Calculated properties

| Formula | Symmetry | Theory | Heat of formation [eV atom⁻¹] |
|---|---|---|---|
| SbSe₄Te | No. 15 | r2SCAN+D3(BJ) | -0.09 |